DFT results

| Crystal | System | Theory | Remark | Result |
|---|---|---|---|---|
| clean W(110) | reaction Si(nPr)Cl3 → SiC3H7Cl* + Cl* + Cl* (in which further bonds part too; Si(nPr)Cl3 = trichloro(propyl)silane), 1.13 nm² cell | RPBE//r2SCAN+rVV10 | r2SCAN+rVV10 missed its lab check on barriers; a lower path may exist | activation energy from the adsorbed state 0.36 eV; transition-state level, with the zero of energy at the separated reactants 0.89 eV |
| amorphous In-Ga-Zn oxide (In:Ga:Zn = 1:2:1) | O atom (bonded to 2 Ga and 1 Zn at 1.84 to 1.97 Å), defect-free, quenched sample 2 | HSE06 on r2SCAN geometries | such values missed their lab check; a learned potential made the glass; the sign means little, as η is near 1 | ¹⁷O NMR quadrupolar coupling parameter C_Q 5.66 MHz |